PET-OMAD-S (machine-learned potential) run on YRh4Ge2 (space group P42/mnm) (remark: without LO-TO splitting) finished: ω_max(Γ) = 281 1/cm
DFT (LDA) run on Ag2SiAs2 (110) (space group I-42d), slab thickness = 14.4 Å (remark: doubtful: it includes the strain energy of another functional's geometry) finished: E_surf = 0.6 J m-2
DFT-r2SCAN run on HfZrV4 (space group F-43m), neutral vanadium vacancy, 24-atom supercell finished: electronic DOS in a window of about ±0.4 eV centered on the Fermi energy = 1.712 states/eV per atom
DFT-HSE06 run on In2GaTe2Se (space group Imm2), (100) surface, 6.3 Å film (remark: doubtful: it includes the strain energy of another functional's geometry) finished: E_surf = 0.3 J m-2
GAM run on Ru2Si (space group Pnma), silver replacing silicon, 1-in-8 replacement finished: electronic DOS in a window of about ±0.4 eV centered on the Fermi energy = 0.968 states/eV per atom
DFT-HSE06 run on MoO2 (311) (space group Fm-3m), slab thickness = 8.9 Å finished: ionization energy = 5.4 eV
DFT-r2SCAN run on Nb4VSn2 (space group R-3m), (10-11) surface, 8.0 Å film finished: E_surf = 2.2 J m-2
WC run on ScCu2Si (001) (space group Cmcm), slab thickness = 6.3 Å (remark: doubtful) finished: workfunction = 3.7 eV
DFT-PBEsol run on RbKAuBr4 (space group Pmmm) finished: electronic DOS in a window of about ±0.4 eV centered on the Fermi energy = 0.291 states/eV per atom, Hill shear modulus = 6.55 GPa, Young's modulus E in the Hill approximation = 16.63 GPa, highest Gamma-point phonon wavenumber of the calculated cell = 188.2 1/cm, alloy formation enthalpy from the P4/mmm parent compounds K2AuBr4 and Rb2AuBr4 = 0.633 meV atom⁻¹, Poisson's ratio ν_H in the Hill approximation = 0.269
DFT-HSE06 run on K2NiF4-type Ca2SiO4 (100) (space group I4/mmm), slab thickness = 3.6 Å finished: computed band gap = 4.1 eV
HISS run on SrIn4Ga3 (space group P4/mmm), thallium replacing gallium (5-fold site), 1-in-12 replacement finished: electronic DOS in a window of about ±0.4 eV centered on the Fermi energy = 0.278 states/eV per atom
DFT-HSE06 run on CdVO3 (100) (space group Pnma), slab thickness = 21.4 Å finished: E_surf = 0.7 J m-2
DFT-PBEsol run on NbRh (space group Pmma), chromium replacing niobium (site 1 of 2), 1-in-12 replacement finished: energy of substitution = 0.8 eV
DFT-r2SCAN run on TiMnPtAl (110) (space group F-43m), slab thickness = 8.5 Å finished: E_surf = 1.6 J m-2
DFT-HSE06 run on RbClF (space group I4/mmm) finished: unit-cell edge length a = 4.020 angstrom, c-axis lattice parameter = 19.11 angstrom, calculated density = 3.010 g cm⁻³, mean nearest-neighbour (NN) spacing = 2.430 angstrom, minimum nearest-neighbour distance = 2.025 angstrom
DFT (LDA) run on TiCuGeSi (100) (space group P4/nmm), slab thickness = 3.6 Å (remark: doubtful: it includes the strain energy of another functional's geometry) finished: E_surf = 1.7 J m-2
DFT (LDA) run on Sc3CoIn3Ge2 (10-10) (space group P-62m), slab thickness = 18.2 Å finished: workfunction = 3.9 eV
DFT-PBEsol run on PtPd5Ag4 (space group P4/mmm) finished: computed band gap = 0.0 eV
DFT-HSE06 run on NbPtPd4 (space group Cmmm) (remark: doubtful: it includes the strain energy of another functional's geometry) finished: formation energy = -0.5 eV per atom
DFT-r2SCAN run on Hf5ScMn2Ru4 (space group I4/mmm) (remark: doubtful: it includes the strain energy of another functional's geometry) finished: alloy formation enthalpy from the P4/mmm parent compounds Sc3MnRu2 and Hf3MnRu2 = 12.03 meV atom⁻¹
DFT (LDA) run on Zr2RhNi6 (001) (space group C2/m), slab thickness = 18.0 Å finished: workfunction = 4.8 eV
DFT-HSE06 run on Ti5Ge3O (space group P63/mcm), neutral Ge vacancy, 36-atom cell (remark: doubtful: the average over energy may be far from the value at the Fermi level itself, and can even change the other way) finished: electronic DOS in a window of about ±0.4 eV centered on the Fermi energy = 0.437 states/eV per atom
vdW-DF run on ScNi2P2 (100) (space group I4/mmm), slab thickness = 5.6 Å finished: workfunction = 4.1 eV
SCAN+rVV10 run on Y6SiC2I6 (space group C2/m) (remark: doubtful: it includes the strain energy of another functional's geometry) finished: formation energy = -1.4 eV per atom